{"formula": "interstitial F in a stack of amorphous HfO2 sandwiched between TiN(001) electrodes", "case": "N = 8.6×10¹³ cm⁻², 1.7 Å from the electrode's outermost plane at interface 1", "xc": "r²SCAN", "remark": "one site in one model", "defect-to-electrode electron transfer (Bader charge analysis)": -0.46, "d_min of the F atom (bond to Ti) [angstrom]": 2.03, "atoms-in-molecules (AIM) net charge on the fluorine atom [e]": -0.79}